Calculated properties

Formula & Space group & Case & Method & Remark & Result \\
\hline
amorphous In-Ga-O with In:Ga = 1:5 & - & H atom (neighbours Ga at 1.59 Å (which has 3 O), Ga at 2.02 Å (4 O); nearest O at 2.35 and 2.50 Å) at an O vacancy holding two H (charge +2; as one H on metal and a hydroxyl; the missing O was bonded to 3 Ga; nearest metals Ga at 1.8 Å, Ga at 2.1 Å, Ga at 2.1 Å, Ga at 3.1 Å and Ga at 3.6 Å) & r2SCAN & such values missed their lab check, which had only other elements; a learned potential made the glass & nuclear quadrupole coupling constant C_Q of ²H 0.074 MHz; EFG asymmetry parameter η 0.33 \\
4H-SiC & - & nitrogen interstitial, 4H host, 1×10²⁰ defects per cm³ in charge state -1, scattering by free electrons and holes omitted & PBEsol (partly with r2SCAN force constants) + T-matrix and Boltzmann transport & the same calculation in r2SCAN missed its lab check on dopants that give free carriers; the defect's scattering is probably a little low; from a small supercell, whose images affect the defect strongly & mean defect scattering rate of 2 THz phonons 1.7 ns⁻¹; mean defect scattering rate of 3 THz phonons 28 ns⁻¹; mean defect scattering rate of 4 THz phonons 230 ns⁻¹; mean defect scattering rate of 6 THz phonons 58 ns⁻¹; mean defect scattering rate of 8 THz phonons 100 ns⁻¹; mean defect scattering rate of 12 THz phonons 83 ns⁻¹ \\
rock salt AlN with Be on 25% of the cation sites and Ti on 25% of the cation sites & - & stress-free, one quasi-random Al24Be12Ti12N48 cell & r2SCAN & the same calculation in HSE06 missed its lab check & theoretical energy band gap (counting any defect levels) 1.27 eV \\
gaseous MoO2H(iPr-amd) & - & name: (N,N'-diisopropylacetamidinato)hydridodioxomolybdenum & G0W0@ωB97X-D3(BJ)//ωB97X-D3(BJ) & not checked against measurements & binding energy of the occupied level numbered 1 from the HOMO, degenerate sets counted once 8.7 eV; binding energy of the occupied level numbered 2 from the HOMO, degenerate sets counted once 10.0 eV; binding energy of the occupied level numbered 3 from the HOMO, degenerate sets counted once 10.4 eV; binding energy of the occupied level numbered 4 from the HOMO, degenerate sets counted once 11.0 eV; binding energy of the occupied level numbered 5 from the HOMO, degenerate sets counted once 11.6 eV; binding energy of the occupied level numbered 6 from the HOMO, degenerate sets counted once 11.9 eV \\
one Y atom on free-standing monolayer 1H-MoSe2 with O in place of one Se of the upper face & - & - & HSE06+rVV10 on r2SCAN+rVV10 geometries & not checked against measurements; from below, a trap on the path costs more to leave; assumes that the spin changes freely & penetration barrier from above, relative to the landing site 2.54 eV; energy barrier for penetration through the sheet from below, measured from the landing site 1.09 eV \\
Cr substituting for Al at the Σ3 (111)[1-10] symmetric tilt grain boundary in CsCl-type RuAl & - & one solute atom per 0.62 nm² & PBEsol & not checked against measurements & E$_{seg}$ at the most stable segregation site, relative to a substitutional site in bulk RuAl (negative if bound) 0.00 eV \\
La at an Ir site in a-Ir$_{45}$Ta$_{55}$ & - & average over sites & PBEsol on r2SCAN geometries & not checked against measurements; a learned potential made the glass; only 2 sites gave a value & E$_{sub}$ with μ_La and μ_Ir set to the bulk elements 3.58 eV \\
HfZrO4 & Cmmm & Sr on Hf's site & DD-RSH-CAM & - & charge-state transition level (-/+) referenced to the VBM 1.36 eV; charge-state transition level (-/+) under the CBM 5.16 eV; charge-state transition level (2-/-) referenced to the VBM 1.63 eV; charge-state transition level (2-/-) under the CBM 4.89 eV \\
(101) face of alpha-cristobalite SiO$_2$ carrying 4.9 hydroxyls per square nanometre as single silanols & - & surface O atom (bonded to Si, and to Ga of the adsorbate; accepting an H bond from O; 0.4 Å below the adsorbate-free surface's top heavy atom) beside the adsorbed product of the step O-GaEt2* + O3 → O-GaEt(CH2CH2-OOOH)* (earlier: GaEt3 binds at O-H and loses Et as C2H6), adsorbate coverage of 0.61 per nm² & r2SCAN on r2SCAN+rVV10 geometries & the product may have lower forms & O Bader charge (ground state) -1.51 e; Bader charge on O in the core-hole state, including the charge of the hole -0.86 e \\
amorphous Hf2Si2O5N2 & - & reaction Si-O + HCl → Si-Cl + H-O of one molecule with one Si-O bond, lowest found in a search over such bonds & r2SCAN on r2SCAN+rVV10 geometries & barely checked against measurements; a learned potential made the glass; probably about 0.2 eV too low, to judge by coupled cluster on molecules; the search is unsure in glasses with a metal; the molecule may have easier ways to react; the attacked bond doesn't fully break; a higher saddle may lie on the way & transition-state energy relative to the gas-phase molecule and pristine glass 0.89 eV \\
amorphous In-Ga-Zn oxide (In:Ga:Zn = 1:3:6) & - & O atom (bonded to 2 Ga and 1 Zn; 3.21 Å from the defect) at an O vacancy with one H 3.7 Å away (charge -1; as H on metal; the missing O was bonded to 1 Ga and 3 Zn; the metals nearest to the vacant site are Ga at 1.3 Å, Ga at 1.7 Å, Zn at 2.3 Å, Zn at 3.3 Å and Zn at 3.4 Å) & r2SCAN & not checked against measurements; a learned potential made the glass; metals trap two of the electrons, and in HSE06 such forms are almost never as stable as charge +1; without the cell's charged background, about 0.2 eV higher per unit of positive charge; with the core hole its sign may differ & initial-state chemical shift of the O 1s binding energy from its mean in the defect-free film 0.69 eV; O 1s BE shift (initial state only, same atom, defective minus pristine) 0.15 eV \\
bare anatase-phase TiO$_2$ (101) substrate & - & Cl atom (bonded to Si) of intact adsorbed SiHCl3, adsorbate coverage of 0.86 per nm² & HSE06 ΔSCF on r2SCAN+rVV10 geometries & its lab check passed, but had no case like this; at best metastable, as a reacted form is lower & E$_B$(Cl 2p3/2) (adsorbate-free surface E$_{vac}$ = 0, calibrated to one experimental line) 206.19 eV \\